baddeleyite-type HfO2, barium at the hafnium position next to the hydrogen interstitial, net magnetization 1 μB (q = -2), 0 μB (q = -3) / DFT-r2SCAN (remark: one charge is never the lowest (negative U); the host also self-traps holes; from an extrapolated curve; such barriers missed their lab check, and real ones can be far lower) / classical capture barrier from the configuration-coordinate curves (hole capture at charge -3) 0.14 eV
4H-SiC [P63mc], chlorine at the carbon position next to vanadium at the silicon position, on the hexagonal C and hexagonal Si sites, magnetic moment 2 μB in the 0 charge state and 3 μB in the -1 state, metastable configuration at charge 0 / DFT-r2SCAN (remark: the spin is unsure; depends on the cell's size; such barriers missed their lab check, and real ones can be far lower) / classical capture barrier from the configuration-coordinate curves (electron capture at charge 0) 0.01 eV / Marcus capture barrier (electron capture at charge 0) 0.01 eV
alpha-Al2O3, tellurium at the oxygen position, net magnetization 0 μB (q = 0), 1 μB (q = -1) / HISS (remark: one charge is never the lowest (negative U); one vibration describes it poorly; from an extrapolated curve; such barriers missed their lab check, and real ones can be far lower) / classical capture barrier from the configuration-coordinate curves (electron capture at charge 0) 0.60 eV / Marcus capture barrier (electron capture at charge 0) 0.48 eV / Marcus capture barrier (hole capture at charge -1) 2.47 eV
bixbyite In2O3 [Ia-3], interstitial F next to interstitial H, net spin 1 μB at charge +1 and 0 μB at charge 0 / HISS (remark: such barriers missed their lab check, and real ones can be far lower) / classical capture barrier from the configuration-coordinate curves (electron capture at charge +1) 0.40 eV
GaN, boron at the gallium position next to calcium at the gallium position, net magnetization 1 μB (q = 0), 0 μB (q = -1) / DD-r²SCAN (remark: such barriers missed their lab check, and real ones can be far lower) / classical capture barrier from the configuration-coordinate curves (electron capture at charge 0) 0.90 eV / Marcus capture barrier (electron capture at charge 0) 0.82 eV / Marcus capture barrier (hole capture at charge -1) 0.12 eV
ordered Hf0.5Zr0.5O2 [Pc], chromium at the hafnium position, net magnetization 3 μB (q = -1), 4 μB (q = -2) / DFT-r2SCAN (remark: the host also self-traps holes; such barriers missed their lab check, and real ones can be far lower) / classical capture barrier from the configuration-coordinate curves (hole capture at charge -2) 1.67 eV
wurtzite ZnO [P63mc], As on Zn's site, net spin 1 μB at charge +2 and 0 μB at charge +1 / DFT-HSE06 (remark: one charge is never the lowest (negative U); one vibration describes it poorly; such barriers missed their lab check, and real ones can be far lower) / classical capture barrier from the configuration-coordinate curves (electron capture at charge +2) 0.00 eV / Marcus capture barrier (electron capture at charge +2) 0.00 eV / classical capture barrier from the configuration-coordinate curves (hole capture at charge +1) 0.01 eV / Marcus capture barrier (hole capture at charge +1) 0.00 eV
β-Ga2O3 [C2/m], Se on O's site, on the O site with 4 Ga neighbours at a mean 2.01 Å, net spin 1 μB at charge +5 and 0 μB at charge +4 / DFT-r2SCAN (remark: it has rearranged away from the named sites; one charge is never the lowest (negative U); an unsure charge correction; one charge would lose its carrier to a band; from an extrapolated curve; such barriers missed their lab check, and real ones can be far lower) / classical capture barrier from the configuration-coordinate curves (electron capture at charge +5) 0.70 eV / Marcus capture barrier (electron capture at charge +5) 0.88 eV
cubic diamond (C), substitutional gold, net magnetization 1 μB (q = +2), 2 μB (q = +1) / HISS (remark: the spin is unsure; from an extrapolated curve; such barriers missed their lab check, and real ones can be far lower) / classical capture barrier from the configuration-coordinate curves (hole capture at charge +1) 0.33 eV
anatase (TiO2), vanadium at the titanium position, net magnetization 1 μB (q = +2), 0 μB (q = +1) / HISS (remark: the same atoms are lower as another defect; the host also self-traps holes; such barriers missed their lab check, and real ones can be far lower) / classical capture barrier from the configuration-coordinate curves (hole capture at charge +1) 0.01 eV / Marcus capture barrier (hole capture at charge +1) 0.02 eV
wurtzite AlN [P63mc], Mg on Al's site next to a vacancy of Al, net spin 2 μB at charge +2 and 1 μB at charge +1, in a metastable form at charge +1 / DD-r²SCAN (remark: the same atoms are lower as another defect; one charge is never the lowest (negative U); from an extrapolated curve; such barriers missed their lab check, and real ones can be far lower) / classical capture barrier from the configuration-coordinate curves (hole capture at charge +1) 0.10 eV
zinc-blende GaAs [F-43m], N on As's site next to interstitial H, net spin 1 μB at charge 0 and 0 μB at charge -1, in a metastable form at charge -1 / DFT-r2SCAN (remark: one charge would lose its carrier to a band; from an extrapolated curve; such barriers missed their lab check, and real ones can be far lower) / classical capture barrier from the configuration-coordinate curves (hole capture at charge -1) 0.58 eV